[r²SCAN] an O dangling bond (backed by one Si) with F in place of the O near the interface of SiO2 on Si0.75Ge0.25(110) strained to Si, 5.8 Å into the amorphous SiO2 from interface 1 (remark: one site in one model; not checked against measurements): passivation reaction energy (negative if exothermic) exchanging atoms with F2 molecules and O2 molecules (Fermi level at mid-gap of Si0.75Ge0.25) = -2.59 eV